Calculated properties

Task: estimate the r²SCAN+rVV10 result for (Y, Al) co-substituted perovskite SrTiO3 (1 Y on Sr sites and 1 Al on Ti sites per 8 formula units) (one special quasirandom structure, stress-free) (remark: not checked against measurements).
Answer: E_form from 0.875 perovskite-type SrTiO3 and 0.125 perovskite-type YAlO3 104.5 meV per formula unit